r2SCAN meta-GGA run on monoclinic indium gallium aluminum phosphide (In3GaAl2P6) [Pm, monoclinic] finished: cell parameter a = 5.680 Å, unit-cell parameter b = 4.009 Å, c lattice constant = 12.05 Å
r²SCAN+SOC run on monoclinic Ir3Rh intermetallic [C2/m, monoclinic], neutral vacant iridium site (Va_Ir) (site 2 of 3), 32-atom cell, Ir-rich (remark: doubtful: it includes the strain energy of another functional's geometry) finished: defect formation energy = 1.67 eV